| Compound | System | Theory | Remark | Result |
|---|---|---|---|---|
| amorphous SiO$_2$ with 4.1 OH per 100 Å² of surface | tetrakis(dimethylamido)zirconium adsorbed, slab cell with a surface area of 1.45 nm² | r²SCAN+rVV10 | one patch of a glass that a learned potential made; the slab has a lower form | shortest adsorbate–surface N–H distance (N of the adsorbate, H of the surface) 1.61 angstrom; maximum Zr-N bond strain in the molecule on adsorption 3 %; net QTAIM (Bader) charge of the adsorbed species 0.19 e |
| β-Si$_3$N$_4$(0001) with Si-H and NH surface densities of 6.0 and 6.0 nm⁻² | aniline adsorbed, slab cell with a surface area of 1.50 nm² | r²SCAN+rVV10 | - | shortest adsorbate–surface N–H distance (N of the adsorbate, H of the surface) 2.13 angstrom; net QTAIM (Bader) charge of the adsorbed species 0.04 e |